Crystal & Case & Theory & Remark & Result \\
\hline
p(2×1)-O/Mo(110) (0.5 ML, threefold hollow) & Mo atom (bonded to 6 C) of intact adsorbed Mo(CO)6, coverage 0.89 per nm² & r2SCAN+rVV10 & at best metastable, as a reacted form is lower & shortest Mo–C bond length 1.96 Å; largest bonded Mo–C distance 2.31 Å; Δz above the uppermost heavy atom of the adsorbate-free surface 2.3 Å \\
clean (111) surface of platinum & Mo atom (in C5MoO5; bonded to 5 C, and to 2 Pt of the surface) of the adsorbed product of the step Mo(CO)6 → Mo(CO)5* + CO*, coverage 0.94 per nm² & r2SCAN+rVV10 & the program warned about the relaxation's electronic state; the product may have lower forms & shortest Mo–C bond length 2.04 Å; largest bonded Mo–C distance 2.14 Å; shortest Mo–Pt_surf bond distance 2.60 Å; largest Mo(adsorbate)–Pt(surface) bond distance 2.65 Å; Δz above the uppermost heavy atom of the adsorbate-free surface 2.1 Å \\